Calculated properties

[r²SCAN] orthorhombic KMgH3 (potassium magnesium hydride) in Cmcm: magnetization M = 0.00 Bohr magnetons per atom
[r²SCAN] tetragonal Al4CON2 in I-42m: magnetization M = 0.00 Bohr magnetons per atom
[r²SCAN+rVV10] monoclinic La3YSb4Te4 in Cm: magnetization M = 0.00 Bohr magnetons per atom
[r²SCAN] ilmenite AgSbO3 in R-3: magnetization M = 0.00 Bohr magnetons per atom